First-principles data

## hydroxylated ZrO$_{2}$($\bar{1}$11) in the monoclinic phase, with 4.5 bridging OH/nm², reaction OH* + BuPO3H2 → O2P(OH)Bu* + H2O (BuPO3H2 = butylphosphonic acid), lateral cell area 1.33 nm², under 10 Pa of gas
transition-state theory on optB88-vdW//r2SCAN+rVV10 results
remark: r2SCAN+rVV10 missed its lab check on sticking probabilities; an upper limit; no saddle was found; with estimated vibrations
log10 of the reactive sticking coefficient at 250 °C: 0.0

## bimolecular gas-phase exchange MoOCl$_{4}$ + SiH(CH$_{3}$)$_{3}$ → MoH(O)Cl$_{3}$ + SiCl(CH$_{3}$)$_{3}$
transition-state theory with Eckart tunneling on ωB97M-V//ωB97X-D3(BJ) results
remark: not checked against measurements
log10(k$_{∞}$/k$_{coll}$) at 100 °C: -11.6
log10(k$_{∞}$/k$_{coll}$) at 200 °C: -10.4
log10(k$_{∞}$/k$_{coll}$) at 300 °C: -9.5
log10(k$_{∞}$/k$_{coll}$) at 400 °C: -8.9

## the gas-phase abstraction SiHCl3 + CF3 → SiCl3 + CHF3
transition-state theory with Eckart tunneling on ωB97M-V//ωB97X-D3(BJ) results
log10(k$_{∞}$/k$_{coll}$) at 100 °C: -6.6
log10(k$_{∞}$/k$_{coll}$) at 200 °C: -6.2
log10(k$_{∞}$/k$_{coll}$) at 300 °C: -5.9
log10(k$_{∞}$/k$_{coll}$) at 400 °C: -5.6

## gas-phase reaction MoO2Br2 + HOSiH2OSiH2OH → MoO2(OSiH2OSiH2OH)Br + HBr, second reactant: a molecular model of a pair of neighbouring silanols; surface modeled: silica
transition-state theory with Eckart tunneling on ωB97M-V//ωB97X-D3(BJ) results
remark: not checked against measurements; a proton relay through the neighboring OH wasn't searched, and can be far lower; another of the model's groups binds in the highest saddle, which may lie too low
log10(k$_{∞}$/k$_{coll}$) at 100 °C: -7.7
log10(k$_{∞}$/k$_{coll}$) at 200 °C: -7.7
log10(k$_{∞}$/k$_{coll}$) at 300 °C: -7.6
log10(k$_{∞}$/k$_{coll}$) at 400 °C: -7.5